DFT results

In2GeTe4 (space group C2/m, No. 12) / LDA / density of states within about 0.2 eV of the Fermi level: 0.253 states/eV per atom